First-principles data

r2SCAN meta-GGA predicts that BaSiO3 (space group C2/c) has an average net Bader charge per Ba atom of 1.66 e, an average net Bader charge per Si atom of 3.30 e and an average net Bader charge per O atom of -1.65 e.

r2SCAN meta-GGA gives intermetallic MgAgSn (space group F-43m, No. 216) a bulk modulus B of 64 GPa.